| Formula | Case | Method | Remark | Result |
|---|---|---|---|---|
| Si2Cl6 adsorbed on Si(100)-(2×1), with one Cl on each dimer atom | coverage 0.85 per nm², intact | ωB97M-V//r²SCAN+rVV10 | not checked against measurements | adsorbate binding energy Eb (more negative = stronger binding) -0.49 eV |
| atomic Cl adsorbed on hydroxylated α-Al2O3(1-102), with 4.1 terminal OH and 4.1 bridging OH per nm² | at an adsorbate coverage of 0.82 per square nanometre | HSE06-D3//r²SCAN+rVV10 | not checked against measurements | adsorbate binding energy Eb (more negative = stronger binding) -1.19 eV; binding energy relative to ½ Cl2 (negative = more stable than ½ Cl2) 0.12 eV |
| CH2CCHC(CH2)OH on Mo(111) | - | optB88-vdW//rev-vdW-DF2 | the same calculation in rev-vdW-DF2 missed its lab check | adsorption energy ΔE_ads (exothermic negative) -3.79 eV; energy of formation from CH4(g), H2O(g) and H2(g) 3.88 eV |
| SiMe3Cl adsorbed on aminated monoclinic HfO2(001), with 3.8 bridging NH2 and 3.8 bridging OH per nm² | coverage 0.95 per nm², intact | RPBE-D3//r²SCAN+rVV10 | not checked against measurements; the surface is metastable, as it has a lower form; at best metastable, as a reacted form is lower in r2SCAN+rVV10 | adsorbate binding energy Eb (more negative = stronger binding) -0.52 eV |
| CF2 on (1×1)-H/Ru(0001), H at fcc sites | molecular adsorption, coverage 0.99 nm⁻² | vdW-DF2 | not checked against measurements; at best metastable, as a reacted form is lower in r2SCAN+rVV10; a bond of the surface opens | adsorbate binding energy Eb (more negative = stronger binding) -1.03 eV |
| SiH3Cl adsorbate on the (0001) surface of α-quartz SiO2 with a geminal silanol coverage of 9.7 per nm² | molecular adsorption, coverage 0.70 nm⁻² | r²SCAN+rVV10 in VASP | this method missed its lab check | adsorbate binding energy Eb (more negative = stronger binding) -0.32 eV |
| GeCl4 adsorbed on a bare TiN(100) slab | molecular adsorption, coverage 0.86 nm⁻² | r²SCAN+rVV10 | this method missed its lab check; partly dissociated, with a bond stretched by over 18% | adsorbate binding energy Eb (more negative = stronger binding) -4.45 eV |
| hexafluorobutadiene adsorbed on β-Si3N4(0001) with 6.0 OH and 6.0 NH per nm² | molecular adsorption, coverage 0.67 nm⁻² | r²SCAN+rVV10 | not checked against measurements; the surface is metastable, as it has a lower form | adsorbate binding energy Eb (more negative = stronger binding) -0.56 eV |